* In6Bi2SbSe3 (space group C2/m): BLYP N(E) within ~0.4 eV of EF 0.353 states/eV per atom
* Ag8In3 (space group C2/m): PET-OMAD-S (machine-learned potential) lowest Γ-point phonon frequency excluding acoustic modes (imaginary reported as negative) 44.81 cm⁻¹
* Y3Ag3Si2Ge (space group P-62m): LDA N(E) within ~0.4 eV of EF 0.209 states/eV per atom
* Hg3Zn2Te5 (space group F222), Cd substituting for Zn, 1 in 6: HSEsol calculated max. energy gap near EF 0.660 eV, calculated HOMO-LUMO energy gap ΔEHL 0.660 eV
* RbNa2Cu3P2 (space group R-3m), neutral Na vacancy (V_{Na}), simulation box of 32 atoms: r2SCAN calculated max. energy gap near EF 0.809 eV, calculated HOMO-LUMO energy gap ΔEHL 0.000 eV
* TiRuTaVO8 (space group Imm2): PBEsol (remark: doubtful) ⟨dNN⟩ 1.914 angstrom
* Zr8C3N2 (space group C2/m), P dopant on a C site (P_{C}) (site 2 of 2), 1 of 6 replaced: HSE12s N(E) within ~0.4 eV of EF 0.377 states/eV per atom
* BaZn2Al (space group R3m): PBEsol V/N 24.4 Å3/atom